Calculated properties

[r2SCAN meta-GGA] CaGe₃Se₆ (#146): mean atomic volume = 26.4 A^3/atom
[r2SCAN meta-GGA] La3NiGeS7 (P1): magnetic moment = 0.00 Bohr magnetons per atom
[DFT (PBEsol)] K₃Na₃Sb₂O₈ (#3): magnetic moment = 0.00 Bohr magnetons per atom
[DD-RSH-CAM] TbAgSe2 (Pnma) (remark: 4f levels left out): calculated band gap = 3.02 eV
[r2SCAN+rVV10] BaNd₂PdO₅ (#127): bulk modulus K = 138 GPa
[HSE06 hybrid DFT] Li(AsF₅)₁₅(BF₄) (#156): calculated band gap = 5.46 eV
[r2SCAN meta-GGA] CuNi40IrTe32 (Pm) (remark: the magnetic order is undecided): maximum local magnetic moment = 0.54 μ_B, magnetisation μ0M = 0.00 T, absolute value of the spin polarization at EF = 10 %, min(E_non-FM) − EFM = -4 meV per magnetic atom
[r2SCAN meta-GGA] MgAl₂N₂ (#194): E_f = -1.13 eV/atom
[r2SCANh] Zn₇Be₁₅Ga₂Te₂₄ (#1): calculated band gap = 1.56 eV
[r2SCAN meta-GGA] Mn₃FeNiBi₂ (#46): shear elastic modulus = 34 GPa, tensile modulus = 86 GPa
[HSEsol] Ti₂SnO₆ (#162): E_f = -2.74 eV/atom
[HSE06 hybrid DFT] BeAl₂O₄ (beryllium aluminium oxide) (#227): calculated band gap = 8.64 eV; vs measured: BeAl2O4 (Pnma): band gap 9.0 eV (approximate value)
[G0W0 from r2SCAN] GeAs2O7 (Pnn2): calculated fundamental band gap from G₀W₀ = 5.78 eV
[r2SCAN meta-GGA] LaIr₂Si₂ (#139): bulk modulus K = 156 GPa
[DFT (PBEsol)] TiTaN₃(001) (#63): surface formation energy = 1.56 J m⁻²
[r2SCAN meta-GGA] NbZn₂Al(112) (#123): vacuum work function = 4.27 eV